{"compound": "Ga2NP", "space_group": "P3m1", "system": "V(Ga)^{×} (site 4 of 6), simulation box of 36 atoms", "method": "DFT (PBE)", "maximum change in position of a host atom [Å]": 0.441}
{"compound": "Zn4MgO5", "space_group": "Cm", "system": "O(i)^{×}, simulation box of 30 atoms", "method": "DFT (PBE)", "maximum change in position of a host atom [Å]": 0.786}
{"compound": "CdCl2-type cadmium bromide", "system": "Br(i)^{×}, simulation box of 36 atoms", "method": "PBE+D3(BJ)", "maximum change in position of a host atom [Å]": 1.953}
{"compound": "FeCoB2", "space_group": "Pmn21", "system": "neutral Co-on-B antisite (site 2 of 2), 32-atom cell", "method": "DFT (PBE)", "maximum change in position of a host atom [Å]": 0.159}
{"compound": "Ge7Si", "space_group": "Cmm2", "system": "O(i)^{×}, simulation box of 32 atoms", "method": "DFT (PBEsol)", "maximum change in position of a host atom [Å]": 0.523}
{"compound": "MoW2Si6", "space_group": "Fmmm", "system": "H(i)^{×}, simulation box of 27 atoms", "method": "DFT (PBE)", "maximum change in position of a host atom [Å]": 0.153}
{"compound": "Sn3Ge3N8", "space_group": "P-6", "system": "H(i)^{×}, simulation box of 28 atoms", "method": "DFT (PBE)", "maximum change in position of a host atom [Å]": 0.022}
{"compound": "SnSiC2", "space_group": "P3m1", "system": "V(C)^{×} (site 1 of 6), simulation box of 36 atoms", "method": "DFT (PBEsol)", "maximum change in position of a host atom [Å]": 0.155}
{"compound": "SnZr2HfS8", "space_group": "C2/m", "system": "S(i)^{×}, simulation box of 24 atoms", "method": "DFT (PBE)", "maximum change in position of a host atom [Å]": 1.134}
{"compound": "MgGaN", "space_group": "P4/nmm", "system": "neutral H interstitial, 24-atom cell", "method": "DFT (PBEsol)", "maximum change in position of a host atom [Å]": 0.304}
{"compound": "BaCaAu2Si2", "space_group": "Pmm2", "system": "neutral N interstitial, 24-atom cell", "method": "DFT (PBEsol)", "maximum change in position of a host atom [Å]": 0.541}
{"compound": "β-magnesium chloride", "system": "Li(i)^{×}, simulation box of 27 atoms", "method": "PBE+D3(BJ)", "maximum change in position of a host atom [Å]": 0.262}